{"compound": "ethanethiol inhibitor adsorbed on uncovered Mo(110)", "system": "associative (non-dissociative) adsorption at 0.89 nm⁻²", "method": "rev-vdW-DF2", "remark": "at best metastable, as a reacted form is lower in r2SCAN+rVV10", "shortest S(adsorbate)-Mo(surface) bond length [angstrom]": 2.44}